Computed values

Bismuth diffusing by the vacancy mechanism in Nb4N3 in I4/mmm, No. 139 (substitutional on the Nb site, paired with V_Nb) was studied in PBEsol on r²SCAN geometries (remark: the same calculation in r2SCAN missed its lab check), where its diffusion activation energy at constant vacancy concentration equals 2.92 eV.
Within PBEsol on r²SCAN geometries, vanadium diffusing by the vacancy mechanism in niobium trialuminide in I4/mmm, No. 139 (substitutional on the Al site, paired with V_Al) (remark: the same calculation in r2SCAN missed its lab check; an upper bound) is found to have a diffusion activation energy at constant vacancy concentration of 0.85 eV.
Germanium diffusing by the vacancy mechanism in tungsten carbide in P-6m2, No. 187 (substitutional on the C site, paired with V_C) was studied in DFT (r2SCAN) (remark: this method missed its lab check), where its diffusion activation energy at constant vacancy concentration equals 3.66 eV.
Within optB86b-vdW on r²SCAN geometries, silver diffusing by the vacancy mechanism in palladium silicide in P-62m, No. 189 (substitutional on the Pd site, paired with V_Pd) (remark: the same calculation in r2SCAN missed its lab check) is found to have a diffusion activation energy at constant vacancy concentration of 1.29 eV.
Within optB86b-vdW on r²SCAN geometries, niobium diffusing by the vacancy mechanism in AlTa2C in P63/mmc, No. 194 (substitutional on the Al site, paired with V_Al) (remark: the same calculation in r2SCAN missed its lab check) is found to have a diffusion activation energy at constant vacancy concentration of 1.27 eV.
Within RPBE on r²SCAN geometries, titanium diffusing by the vacancy mechanism in ruthenium monosilicide in Pm-3m, No. 221 (substitutional on the Ru site, paired with V_Ru) (remark: the same calculation in r2SCAN missed its lab check; an upper bound; sensitive to the numerical settings) is found to have a diffusion activation energy at constant vacancy concentration of 3.19 eV.
Within DFT (r2SCAN), Mg migration by the vacancy mechanism in IrO2 in P42/mnm (on Ir's site, paired with a vacancy of Ir) (remark: this method missed its lab check; a structure wasn't relaxed in its final electronic state) is found to have a diffusion activation energy at constant vacancy concentration of 5.05 eV.
Within DFT (r2SCAN), iridium diffusing by the vacancy mechanism in tantalum carbide in Fm-3m, No. 225 (substitutional on the C site, paired with V_C) (remark: this method missed its lab check) is found to have a diffusion activation energy at constant vacancy concentration of 2.96 eV.
Within PBEsol on r²SCAN geometries, nickel diffusing by the vacancy mechanism in AlIr in Pm-3m, No. 221 (substitutional on the Al site, paired with V_Al) (remark: the same calculation in r2SCAN missed its lab check; may not be converged with the cell's size) is found to have a diffusion activation energy at constant vacancy concentration of 3.12 eV.
Within PBEsol on r²SCAN geometries, cobalt diffusing by the vacancy mechanism in AlSc in Pm-3m, No. 221 (substitutional on the Sc site, paired with V_Sc) (remark: the same calculation in r2SCAN missed its lab check; the whole cell distorts, so it may depend on the cell's size; may not be converged with the cell's size) is found to have a diffusion activation energy at constant vacancy concentration of 1.36 eV.
Within RPBE on r²SCAN geometries, osmium diffusing by the vacancy mechanism in nickel monosilicide in Pnma, No. 62 (Ni-site species + V_Ni pair, cell setting with b < a < c) (remark: the same calculation in r2SCAN missed its lab check) is found to have a diffusion activation energy at constant vacancy concentration of 2.82 eV.
Li migration by the vacancy mechanism in RuTi in Pm-3m (on Ti's site, paired with a vacancy of Ti) was studied in DFT (r2SCAN) (remark: this method missed its lab check; may not be converged with the cell's size; an upper bound), where its diffusion activation energy at constant vacancy concentration equals 3.03 eV.
Within PBEsol on r²SCAN geometries, osmium diffusing by the vacancy mechanism in Al3Ru2 in I4/mmm, No. 139 (substitutional on the Ru site, paired with V_Ru) (remark: the same calculation in r2SCAN missed its lab check; an upper bound) is found to have a diffusion activation energy at constant vacancy concentration of 3.06 eV.
Within optB86b-vdW on r²SCAN geometries, nickel diffusing by the vacancy mechanism in niobium nitride in P-6m2, No. 187 (substitutional on the N site, paired with V_N) (remark: the same calculation in r2SCAN missed its lab check) is found to have a diffusion activation energy at constant vacancy concentration of 1.75 eV.
Platinum diffusing by the vacancy mechanism in TaTiN2 in I41/amd, No. 141 (ordered compound, not a random alloy, X_N–V_N pair (X = migrating atom)) was studied in RPBE on r²SCAN geometries (remark: the same calculation in r2SCAN missed its lab check), where its diffusion activation energy at constant vacancy concentration equals 2.12 eV.
Within DFT (r2SCAN), lithium diffusing by the vacancy mechanism in Ti2CN in I41/amd, No. 141 (ordered compound, not a random alloy, X_Ti–V_Ti pair (X = migrating atom)) (remark: this method missed its lab check) is found to have a diffusion activation energy at constant vacancy concentration of 3.83 eV.